HfZr2Se2Te4 [Cm], sheet, 1 layer
functional: rVV10
electronic density of states near the Fermi level (within about 0.2 eV): 0.252 states/eV per atom